DFT results

| compound | method | closest C(ads)–Mo(surf) contact [angstrom] | closest H(ads)–Mo(surf) contact [angstrom] | maximum C–C bond distance in the adsorbate [angstrom] | intra-adsorbate C–H bond length [angstrom] |
|---|---|---|---|---|---|
| cyclic C(CH2CH3)CH2CH2CH2CH2 adsorbed on the Mo(110) surface | rev-vdW-DF2 | 2.36 | 1.95 | 1.55 | 1.20 |